Calculated properties

α-cristobalite SiO$_2$(101) surface with 4.9 single silanol groups per nm², band of the O-H stretch of weakly hydrogen-bonded OH bonded to Si (the lower in wavenumber of 2 such; 3 modes per cell) at the reacting site before the step O-H* + Si(nPr)(OMe)3 → O-Si(OMe)3* + C3H8, 1.6 nm² cell
functional: r2SCAN+rVV10
remark: not checked against measurements
infrared intensity (per cell, field normal to the surface): 52 km/mol